Calculated properties

## a-InGaZnO4 (cooling rate 3 K/ps), O atom (neighbours Ga at 1.83 Å (which has 4 O), In at 2.20 Å (5 O), In at 2.26 Å (6 O), In at 2.42 Å (6 O); 3.34 Å from the defect) at an O vacancy (charge +1; the missing O was bonded to 2 In and 1 Ga; nearest metals In at 2.0 Å, Ga at 2.0 Å, In at 2.1 Å, Ga at 3.3 Å and Zn at 3.5 Å)
r2SCAN results
remark: not checked against measurements; a learned potential made the glass; it may ionize in a larger cell; this form is never the stable one in HSE06
¹⁷O a_iso: -49.7 MHz
oxygen-17 principal hyperfine parameter A of smallest magnitude: -40.9 MHz
oxygen-17 principal hyperfine parameter A of intermediate magnitude: -41.2 MHz
largest-magnitude principal value of the ¹⁷O hyperfine tensor: -67.1 MHz